Compound; Symmetry; Case; experiment; Functional; Theoretical direct band gap [eV]
SeTeZn₂; #8; biaxially strained by +2.4% in the (001) plane; unstrained ZnSe0.5Te0.5 (alloy, F-43m): band gap = 2.3 eV; PBEsol; 1.082
Al₂GaP₃; #44; biaxially strained by +3% in the (001) plane; -; r2SCAN; 2.258